Formula & Space group & Theory & Remark & Result \\
\hline
Fe1 Ru2 Ta3 & Cmmm, No. 65 & r²SCAN & the magnetic order is undecided & largest atomic magnetic moment 2.16 Bohr magnetons; magnetization 0.26 T; magnitude of the spin polarization at the Fermi level 29 %; E(lowest non-FM order) − E(FM) 0.0 meV per magnetic atom \\
potassium tetrafluorocuprate(II) (K$_{2}$CuF$_{4}$) & Cmce, No. 64 & r2SCAN+U & the magnetic order is undecided & largest atomic magnetic moment 0.79 Bohr magnetons; magnetization 0.11 T; E(lowest non-FM order) − E(FM) 0.0 meV per magnetic atom \\
Cu1 O8 W2 Zn1 & P1, No. 1 & r²SCAN & - & largest atomic magnetic moment 0.69 Bohr magnetons; magnetization 0.00 T; E(lowest non-FM order) − E(FM) -3 meV per magnetic atom \\
O6 Sc1 V2 & P2$_{1}$/c, No. 14 & r2SCAN+U & the magnetic order is undecided & largest atomic magnetic moment 0.72 Bohr magnetons; magnetization 0.13 T; E(lowest non-FM order) − E(FM) 0.0 meV per magnetic atom \\
Ir1 K3 Li1 O4 & C2/c, No. 15 & r²SCAN & - & largest atomic magnetic moment 1.18 Bohr magnetons; magnetization 0.00 T; E(lowest non-FM order) − E(FM) -5 meV per magnetic atom \\
nickel phosphate (Ni$_{3}$(PO$_{4}$)$_{2}$) & Cmce, No. 64 & r2SCAN+U & the magnetic order is undecided & largest atomic magnetic moment 1.72 Bohr magnetons; magnetization 0.19 T; E(lowest non-FM order) − E(FM) -3.2 meV per magnetic atom \\
Cd1 Pt1 Sc4 & F$\bar{4}$3m, No. 216 & r²SCAN & - & largest atomic magnetic moment 0.23 Bohr magnetons; magnetization 0.12 T; magnitude of the spin polarization at the Fermi level 1 %; E(lowest non-FM order) − E(FM) 5 meV per magnetic atom \\
B1 Co6 Ta2 & Fm$\bar{3}$m, No. 225 & r²SCAN & the magnetic order is undecided & largest atomic magnetic moment 0.60 Bohr magnetons; magnetization 0.00 T; magnitude of the spin polarization at the Fermi level 0.00 %; E(lowest non-FM order) − E(FM) -4 meV per magnetic atom \\